Within r2SCAN, Li solute atom in the [001]-tilt Σ5 (210) symmetric grain boundary of bcc Mo (substitutional at the most open Mo site, one solute per 0.89 nm²) (remark: this method missed its lab check) is found to have an E_seg relative to a substitutional site in bulk Mo (negative if bound) of -0.30 eV.

Within r2SCAN, magnesium at the coincidence-lattice interface of molybdenum (110) with the nitrogen-terminated (111) face of TiN (substitutional at the most loosely packed Mo site, 0.98 nm² per solute, 14:13 supercell matching, rotation 0.8°, in-plane strain in TiN of 0.2% and -2.7%) (remark: not checked against measurements; an idealized interface, with no sites tried inside the TiN) is found to have an E_seg relative to a substitutional site in bulk Mo (negative if bound) of -0.13 eV.